With HSE06 ΔSCF on r2SCAN geometries, we obtain for the (V_O + V_O) complex in monoclinic HZO (HfZrO4) [Pc] (polar orthorhombic phase, Hf and Zr in alternate (001) planes, charge 0, on the O site with 2 Hf at 2.12 to 2.24 Å and 2 Zr at 2.15 to 2.26 Å, atom: Zr with 5 O at 2.03 to 2.24 Å, 2.1 Å from the defect) (remark: such values missed their lab check, which had only other elements) a change in zirconium 3d binding energy from its perfect-crystal value of -1.76 eV.